DFT results

According to DFT-r2SCAN, Ba3Sr2Al5Sn (P-6m2) has a formation energy per atom of -0.4 eV/atom. According to DFT-r2SCAN, PuCl3 (P63/m) has an electron m* (∥ c) of 6.9 m_e. At the r²SCAN+rVV10 level, C4H8Cl2GeO2 (C2/c) shows a ∂Eg/∂p of -102 meV/GPa, a calculated change in band gap per unit volumetric strain of 1.43 eV, a calculated aV (lowest direct gap) of 1.64 eV and a bulk modulus under hydrostatic loading of 14.0 GPa. According to DFT-r2SCAN, Pd6CuGa2 (P42/mnm) has an elastic shear modulus of 43.5 GPa, an elastic modulus of 121 GPa, a Poisson coefficient of 0.39, a crystallographic density Dx of 10.9 g/cm³, a bulk modulus under hydrostatic loading of 176 GPa and an AU of 2.2. At the r²SCAN+U level, CdInNpCl6 (P-31c) shows a site-resolved magnetic moment (Np) of 3.71 μB. At the r²SCAN+rVV10 level, C4H16Cl4CuN6 (C2/c) shows an energy above the hull (EAH) of 116 meV atom⁻¹, a cohesive energy (E_coh) of 3.86 eV/atom and a crystallographic density Dx of 1.81 g/cm³. According to DFT-HSE06, Li4Ag3SrF12 (Im-3) has a size of the largest magnetic moment inside any silver atomic sphere of 0.62 μB. According to DFT-HSE06, Ba2IrO5 (Pnma) has a calculated bandgap of 2.0 eV. At the DFT-r2SCAN level, In2Ga5 (C2/m) shows an EFG tensor eigenvalue Vzz for In of 8.01 ×10²¹ V/m², an In-site field-gradient asymmetry parameter of 0.50, an absolute value of the nuclear quadrupole coupling constant of indium of 150 MHz and a highest zero-field quadrupole resonance frequency of the In nuclei of 24.4 MHz. At the DFT-r2SCAN level, Ba2BiCu4O8 (Cmmm) shows a nearest-neighbour bond length d(Cu–O) of 1.81 Å, a nearest-neighbour bond length d(Bi–O) of 2.49 Å and a nearest-neighbour bond length d(Ba–O) of 2.77 Å. At the r²SCAN shifted to the HSE06 gap level, Cs2Np2O7 (C2/m) shows a nb(589 nm) of 1.87, an index of refraction at 589 nm for light polarized perpendicular to the ab-plane of 1.97 and an a-axis refractive index at 589 nm of 2.02. At the DFT-r2SCAN level, Zr3O (R-3c) shows an unscreened plasma frequency of 2.11 eV, a √⟨v_F²⟩ of 3.07 ×10⁵ m/s, a figure of merit ρ0λ of 34.8 ×10⁻¹⁶ Ω m², a ħω_p,min of 1.74 eV, a ħω_p (max) of 2.69 eV and a ρλ product along the best axis of 21.2 ×10⁻¹⁶ Ω m². At the DFT-r2SCAN level, Ti2Pd6Au (C2/m) shows an unscreened plasma frequency of 2.97 eV, a √⟨v_F²⟩ of 2.58 ×10⁵ m/s, a figure of merit ρ0λ of 17.7 ×10⁻¹⁶ Ω m², a ħω_p,min of 2.68 eV, a ħω_p (max) of 3.37 eV and a ρλ product along the best axis of 15.5 ×10⁻¹⁶ Ω m². According to DFT-r2SCAN, Y4Mg3 (P6/mmm) has a real part of the dielectric constant at a wavelength of 633 nm of -7.4 and an ε2 at 633 nm of 16. At the r²SCAN+U+rVV10 level, Co2SbBr8 (C2/m) shows an electron effective mass in a direction tilted 5 degrees from the a axis of 3.2 m_e, a me* along b of 5.7 m_e and an electron effective mass at 5° from c* of 16 m_e. At the DFT-r2SCAN level, GaSnO2Cl (P21/m) shows a r2SCAN band gap without spin-orbit coupling of 3.34 eV. According to DFT-r2SCAN, Sc2IrO6 (P42/mnm) has a 11 component of the elastic stiffness tensor in Voigt notation of 235 GPa, a 12 component of the elastic stiffness tensor in Voigt notation of 188 GPa, a 13 component of the elastic stiffness tensor in Voigt notation of 135 GPa, a 33 component of the elastic stiffness tensor in Voigt notation of 380 GPa, a 44 component of the elastic stiffness tensor in Voigt notation of 81.9 GPa and a 66 component of the elastic stiffness tensor in Voigt notation of 172 GPa. According to r²SCAN+rVV10, LiInI2 (Pnma) has a ⟨V_Bader⟩(Li) of 4.0 Å3, a ⟨V_Bader⟩(In) of 32.0 Å3 and a ⟨V_Bader⟩(I) of 51.0 Å3. At the r²SCAN shifted to the HSE06 gap level, Ce4AuN4Br3 (Amm2) shows a refractive index n (λ → ∞) of 2.95, a high-frequency relative permittivity of 8.71, an optical constant n at 589 nm of 4.09, a Δn (long-wavelength limit) of 0.172, an optical anisotropy Δn (589 nm) of 0.189 and a direct optical absorption onset E_onset at 1 μm⁻¹ of 2.11 eV. According to DFT-r2SCAN, A15 Nb3Ga (Pm-3n) has a formation energy per atom of -0.2 eV/atom. According to r²SCAN+rVV10, Tm2YIn3Te6 (C2/m) has a density of states at the Fermi level with spin-orbit coupling of 0.013 per eV per atom. According to DFT-r2SCAN, Hf5RhSb2 (I4/mcm) has a ρλ figure of merit along the worst transport axis of 23.2 ×10⁻¹⁶ Ω m² and a charge-current spin polarization Pj of -11 %. At the r²SCAN shifted to the HSE06 gap level, Nd2ZrSe5 (Pnma) shows an a-axis refractive index at 589 nm of 3.46, a nb(589 nm) of 3.67 and an index of refraction along c at a wavelength of 589 nm of 3.45. According to DFT-HSE06, Cs2TlHCl6 (I4mm) has a calculated direct gap Eg^dir of 3.37 eV, a calculated band gap with SOC of 3.22 eV and a calculated SOC-corrected minimum direct gap of 3.37 eV.